First-principles data

We ran r2SCAN+rVV10 on RbKHg₂Cl₆ in C2/c and found that its mean atoms-in-molecules (AIM) basin volume for Rb is 27.4 Å³, its mean atoms-in-molecules (AIM) basin volume for K is 20.5 Å³, its mean atoms-in-molecules (AIM) basin volume for Hg is 24.0 Å³ and its mean atoms-in-molecules (AIM) basin volume for Cl is 33.3 Å³.
When Zr5Ru6Sn in Immm is calculated with DFT (r2SCAN), the NN Zr–Ru separation is 2.77 Å and the NN Ru–Sn separation is 2.83 Å.
When Ba2Zn3GaAl4 in P-4m2 is calculated with DFT (r2SCAN), the 4p-projected electron count per Ga site in the occupied bands is 2.6, the gallium 4p band centre (filled states only, Fermi level at zero) is -2.91 eV, the 3p-projected electron count per Al site in the occupied bands is 2.8 and the aluminum 3p band centre (filled states only, Fermi level at zero) is -2.38 eV.
When CaIr₂GeSi in I4mm is calculated with DFT (r2SCAN), the calculated energy band gap is 0.00 eV.
When Y₈Sn₅Bi in I-4 is calculated with DFT (r2SCAN), the Fermi-level density of states is 0.65 per eV per atom.
We ran r2SCAN with spin–orbit coupling on Hf₇ZrO₁₆ in P1 and found that its valence-band spin splitting is 1 meV, its valence-band spin-splitting strength αv is 0.06 eV Å and its conduction-electron spin splitting is 59 meV.
When Ho2Cr2C3 in C2/m is calculated with DFT (r2SCAN), the modulus of rigidity is 80.4 GPa, the modulus of elasticity in tension is 206 GPa, the Poisson's ratio is 0.28, the D_calc is 8.42 g/cc, the hydrostatic bulk modulus is 159 GPa and the A^U is 0.60.
When Cs3Na2LaF9 in P-3m1 is calculated with DFT (r2SCAN), the NN Na–F separation is 2.25 Å, the NN La–F separation is 2.31 Å and the NN Cs–F separation is 3.11 Å.